DFT results

crystal, system, functional, remark, result
a-TiO2 with an OH site density of 4.1 sites/nm², "reaction OH* + aniline → NHPh* + H2O, 1.46 nm² cell, gas at 10 Pa", transition-state theory on ωB97M-V//r²SCAN+rVV10, r2SCAN+rVV10 missed its lab check on sticking probabilities; one patch of a glass that a learned potential made, Arrhenius Ea of the reaction from the adsorbed state at 250 °C 1.15 eV; log10 of the rate constant from the adsorbed state in s⁻¹ at 250 °C 1.5; common logarithm of the rate coefficient for the reverse process (per second) at 250 °C 6.6; log10 of the reactive uptake coefficient at 250 °C -4.5
bare amorphous HfO2, "reaction MoCl5 → MoCl4* + Cl* at a full inhibitor layer of butanethiol (bound by BuSH → C4H9S* + H*; 0.8 per nm²), 1.19 nm² cell, gas at 10 Pa", transition-state theory on r²SCAN+rVV10, "not checked against measurements; from a constrained structure, not a true saddle; its electronic state is in doubt; one patch of a glass that a learned potential made; with estimated vibrations", "Arrhenius Ea of the reaction from the adsorbed state at 400 °C 0.63 eV; log10(ν / s⁻¹) of the reaction out of the adsorbed state at 400 °C 13.2; log10 of the rate constant from the adsorbed state in s⁻¹ at 400 °C 8.5; common logarithm of the rate coefficient for the reverse process (per second) at 400 °C 6.1; log10(r_fwd / s⁻¹) per site at 400 °C, reverse reaction neglected 4.1"
bare TiN(100), "reaction Mo(NtBu)2(NMe2)2 → Mo(NtBu)2(NMe2)* + NMe2* (Mo(NtBu)2(NMe2)2 = bis(tert-butylimido)bis(dimethylamido)molybdenum) at a full inhibitor layer of acetylacetone (enol) (bound by Hacac → C5H7O2* + ½ H2; 3.4 per nm²), less one molecule per cell,, 1.78 nm² cell, gas at 10 Pa", transition-state theory on optB88-vdW//r²SCAN+rVV10, not checked against measurements; an unconfirmed saddle; with estimated vibrations, Arrhenius Ea of the reaction from the adsorbed state at 250 °C 2.36 eV; log10 of the rate constant from the adsorbed state in s⁻¹ at 250 °C -14.2; log10 of the reactive uptake coefficient at 250 °C -25.3
a-Al2O3 with an OH site density of 7.2 sites/nm², "reaction O-H* + MoO2Cl2 → O-MoO2Cl* + HCl at a full inhibitor layer of chlorotrimethylsilane (bound by SiMe3Cl + H* → SiC3H9* + HCl; 2.7 per nm²), 1.11 nm² cell, gas at 10 Pa", transition-state theory on HSE06-D3(BJ)//r²SCAN+rVV10, not checked against measurements; one patch of a glass that a learned potential made; the slab has a lower form; with estimated vibrations, Arrhenius Ea of the reaction from the adsorbed state at 400 °C 0.74 eV; log10 of the rate constant from the adsorbed state in s⁻¹ at 400 °C 7.7; common logarithm of the rate coefficient for the reverse process (per second) at 400 °C 8.5; log10 of the reactive uptake coefficient at 400 °C -5.2
a-Si3N4 slab terminated by NH2 (4.3 nm⁻²) and NH (4.3 nm⁻²), "reaction N-H* + SiH3(nBu) → N-SiH2(nBu)* + H2 (SiH3(nBu) = butylsilane), 1.16 nm² cell, gas at 10 Pa", transition-state theory on r²SCAN+rVV10, this method missed its lab check on sticking probabilities; its edge-sharing tetrahedra may be unusually reactive; one patch of a glass that a learned potential made; the slab has a lower form, Arrhenius Ea of the reaction from the adsorbed state at 250 °C 1.39 eV; log10(ν / s⁻¹) of the reaction out of the adsorbed state at 250 °C 11.6; log10 of the rate constant from the adsorbed state in s⁻¹ at 250 °C -1.8; common logarithm of the rate coefficient for the reverse process (per second) at 250 °C -7.1; log10 of the reactive uptake coefficient at 250 °C -13.9
amorphous SiO2 with 4.1 OH per nm², "reaction OH* + aniline → NHPh* + H2O, 1.45 nm² cell, gas at 10 Pa", transition-state theory on rev-vdW-DF2//r²SCAN+rVV10, this method missed its lab check on sticking probabilities; one patch of a glass that a learned potential made; the slab has a lower form, Arrhenius Ea of the reaction from the adsorbed state at 250 °C 1.60 eV; log10 of the rate constant from the adsorbed state in s⁻¹ at 250 °C -3.5; common logarithm of the rate coefficient for the reverse process (per second) at 250 °C 11.8; log10 of the reactive uptake coefficient at 250 °C -12.0
clean Ru(0001) surface, "reaction [C4H10O3P]H* + MoCl5 → [C4H10O3P]MoCl4* + HCl at a full inhibitor layer of butylphosphonic acid (bound by BuPO3H2 → PC4H10O3* + ½ H2; 5.7 per nm²), 1.57 nm² cell, gas at 10 Pa", transition-state theory on optB88-vdW//r²SCAN+rVV10, "not checked against measurements; each molecule is taken to wait as the bound ion; from a constrained structure, not a true saddle; the adsorbed precursor is ionized, so this holds only at about one per cell; the reference layer relaxed to a lower form; with estimated vibrations", Arrhenius Ea of the reaction from the adsorbed state at 400 °C 4.36 eV; log10 of the rate constant from the adsorbed state in s⁻¹ at 400 °C -21.2
bare Rh(111), "reaction aniline → NHPh* + H* (by N-H scission), 0.99 nm² cell, gas at 10 Pa", transition-state theory on optB88-vdW//r²SCAN+rVV10, r2SCAN+rVV10 missed its lab check on sticking probabilities; its electronic state is in doubt; r2SCAN+rVV10's magnetism here may be an artefact, Arrhenius Ea of the reaction from the adsorbed state at 250 °C 0.93 eV; log10 of the rate constant from the adsorbed state in s⁻¹ at 250 °C 4.7; common logarithm of the rate coefficient for the reverse process (per second) at 250 °C 6.5; log10 of the reactive uptake coefficient at 250 °C 0.0
clean W(110) surface, "reaction [C2H5O]* + MoCl5 → Cl* + [C2H5O]MoCl4 at a full inhibitor layer of ethanol (bound by EtOH → C2H5O* + ½ H2; 6.7 per nm²), 1.48 nm² cell, gas at 10 Pa", transition-state theory on rev-vdW-DF2//r²SCAN+rVV10, "not checked against measurements; a lower path may exist; each molecule is taken to wait as the bound ion; from a constrained structure, not a true saddle; the adsorbed precursor is ionized, so this holds only at about one per cell; with estimated vibrations", Arrhenius Ea of the reaction from the adsorbed state at 400 °C 1.75 eV; log10 of the rate constant from the adsorbed state in s⁻¹ at 400 °C -1.7
pristine Ge(100) with tilted dimers in a p(2×2) arrangement, "reaction SiH2Cl2 → SiH2Cl* + Cl*, 1.28 nm² cell, gas at 10 Pa", transition-state theory on r²SCAN+rVV10, this method missed its lab check on sticking probabilities; a lower path may exist, "Arrhenius Ea of the reaction from the adsorbed state at 250 °C 0.30 eV; log10(ν / s⁻¹) of the reaction out of the adsorbed state at 250 °C 11.9; log10 of the rate constant from the adsorbed state in s⁻¹ at 250 °C 9.0; common logarithm of the rate coefficient for the reverse process (per second) at 250 °C 0.4; log10(r_fwd / s⁻¹) per site at 250 °C, reverse reaction neglected 1.3"
clean Cu(111) surface, "reaction HfCp(NMe2)3 → C11H22HfN3* + H* (by C-H scission; HfCp(NMe2)3 = (cyclopentadienyl)tris(dimethylamido)hafnium) at a full inhibitor layer of diethyl sulfide (bound by Et2S → C4H9S* + ½ H2; 2.7 per nm²), 1.48 nm² cell, gas at 10 Pa", transition-state theory on r²SCAN+rVV10, not checked against measurements; an unconfirmed saddle; with estimated vibrations, Arrhenius Ea of the reaction from the adsorbed state at 250 °C 1.26 eV; log10(ν / s⁻¹) of the reaction out of the adsorbed state at 250 °C 12.7; log10 of the rate constant from the adsorbed state in s⁻¹ at 250 °C 0.6; log10 of the reactive uptake coefficient at 250 °C -12.5
Si(100)-(2×1) with H-Si-Si-H surface dimers (one H per dimer atom), "reaction Si-H* + TiBr4 → Si-Br* + TiHBr3, 1.18 nm² cell, gas at 10 Pa", transition-state theory on optB88-vdW//r²SCAN+rVV10, r2SCAN+rVV10 missed its lab check on sticking probabilities, Arrhenius Ea of the reaction from the adsorbed state at 250 °C 1.04 eV; log10 of the rate constant from the adsorbed state in s⁻¹ at 250 °C 2.1; common logarithm of the rate coefficient for the reverse process (per second) at 250 °C 11.1; log10 of the reactive uptake coefficient at 250 °C -10.6
"hydroxylated monoclinic ZrO2(-111), with 4.5 bridging OH per nm²", "reaction Mo(PhEt)2 → Mo(PhEt)* + PhEt (Mo(PhEt)2 = bis(ethylbenzene)molybdenum), 1.33 nm² cell, gas at 10 Pa", transition-state theory on rev-vdW-DF2//r²SCAN+rVV10, this method missed its lab check on sticking probabilities; a higher saddle may lie on the way; a lower path may exist; an upper limit, Arrhenius Ea of the reaction from the adsorbed state at 250 °C 1.82 eV; log10 of the rate constant from the adsorbed state in s⁻¹ at 250 °C -3.9; log10 of the reactive uptake coefficient at 250 °C -14.8
Cu2O(100) with 5.6 bridging OH per nm² (a model of copper's native oxide), "reaction [C4H9S]* + HfCl4 → Cl* + [C4H9S]HfCl3 at a full inhibitor layer of butanethiol (bound by BuSH + OH* → C4H9S* + H2O; 5.6 per nm²), 1.43 nm² cell, gas at 10 Pa", transition-state theory on r²SCAN+rVV10, "not checked against measurements; from a constrained structure, not a true saddle; with estimated vibrations", Arrhenius Ea of the reaction from the adsorbed state at 250 °C 3.48 eV; log10(ν / s⁻¹) of the reaction out of the adsorbed state at 250 °C 12.5; log10 of the rate constant from the adsorbed state in s⁻¹ at 250 °C -21.0; log10 of the reactive uptake coefficient at 250 °C -35.3
Si0.5Ge0.5(100)-(2×1):H (1 H per dimer atom), "reaction Mo(CO)6 → Mo(CO)5* + CO, 1.22 nm² cell, gas at 10 Pa", transition-state theory on r²SCAN+rVV10, this method missed its lab check on sticking probabilities; one random arrangement of the alloy, Arrhenius Ea of the reaction from the adsorbed state at 250 °C 1.37 eV; log10(ν / s⁻¹) of the reaction out of the adsorbed state at 250 °C 13.7; log10 of the rate constant from the adsorbed state in s⁻¹ at 250 °C 0.5; common logarithm of the rate coefficient for the reverse process (per second) at 250 °C 5.1; log10 of the reactive uptake coefficient at 250 °C -13.0
bare Mo(110), "reaction MoO2Br2 → MoO2Br* + Br* at a full inhibitor layer of (dimethylamino)trimethylsilane (bound by SiMe3(NMe2) → SiC5H14N* + ½ H2; 2.0 per nm²), 1.54 nm² cell, gas at 10 Pa", transition-state theory on optB88-vdW//r²SCAN+rVV10, "not checked against measurements; its electronic state is in doubt; other bonds change too; the inhibitors move aside, over an unknown barrier; with estimated vibrations", "Arrhenius Ea of the reaction from the adsorbed state at 400 °C 0.73 eV; log10 of the rate constant from the adsorbed state in s⁻¹ at 400 °C 7.7; common logarithm of the rate coefficient for the reverse process (per second) at 400 °C 7.8; log10(r_fwd / s⁻¹) per site at 400 °C, reverse reaction neglected 4.1"
amorphous InGaZnO4 with 6.9 OH per nm², "reaction [C4H9S]* + MoO2Cl2 → Cl* + [C4H9S]MoO2Cl at a full inhibitor layer of butanethiol (bound by BuSH + OH* → C4H9S* + H2O; 5.2 per nm²), less one molecule per cell,, 1.16 nm² cell, gas at 10 Pa", transition-state theory on rev-vdW-DF2//r²SCAN+rVV10, not checked against measurements; an unconfirmed saddle; one patch of a glass that a learned potential made; the slab has a lower form; with estimated vibrations, Arrhenius Ea of the reaction from the adsorbed state at 400 °C 0.17 eV; log10 of the rate constant from the adsorbed state in s⁻¹ at 400 °C 12.0; common logarithm of the rate coefficient for the reverse process (per second) at 400 °C 10.7; log10 of the reactive uptake coefficient at 400 °C -2.9